Task: estimate the r2SCAN with independent particles and HSE06's gap, at long wavelengths result for hexagonal AlInO3 (space group #194) (gap: HSE06, wavelength: 589, thickness: 500).
Answer: long-wavelength refractive index (IPA) 1.85 and independent-particle birefringence Δn in the long-wavelength limit 0.044

Q: What does r2SCAN+rVV10 give for monoclinic GeSnTe2 (space group #6)?
A: The K_0 is 35 GPa.

Task: estimate the DFT-r2SCAN result for the (10-10) surface plane of hexagonal Ir2Si3 (space group #194).
Answer: surface energy γ 1.43 J m⁻²

Q: What does DFT-r2SCAN give for the neutral Ag vacancy in tetragonal Ag4Se5Sn (space group #87) (Ag-rich conditions)?
A: The energy of formation is 0.68 eV.

Q: What does DFT-r2SCAN give for the neutral N vacancy in tetragonal magnesium boronitride (space group #123) (N-rich conditions)?
A: The energy of formation is 2.87 eV.

Q: What does DFT-r2SCAN give for monoclinic IrTi8W2 (space group #12)?
A: The modulus of elasticity in shear is 61 GPa and the Young's modulus E is 163 GPa.

Task: estimate the DFT-r2SCAN result for the (101) surface plane of orthorhombic HoMgNi (space group #63) (spin-unpolarized).
Answer: surface energy γ 1.14 J m⁻²

Task: estimate the DFT-r2SCAN result for the (110) surface of W3Al2C (space group P4132).
Answer: work function Φ 4.40 eV

Q: What does DFT-r2SCAN give for tetragonal CuLiO (space group #139)?
A: The calculated band-gap energy is 1.50 eV.

Q: What does r2SCAN+rVV10 give for MgBeSi2As4 (space group I-4)?
A: The V/N is 21.0 Å³ per atom.

Q: What does r2SCAN+rVV10 give for the (111) surface of PrAuSb2 (space group P4/nmm)?
A: The work function Φ is 4.28 eV.

Q: What does DFT-r2SCAN give for the (121) surface plane of perovskite calcium ferrate(IV) (space group #62)?
A: The surface energy γ is 0.98 J m⁻².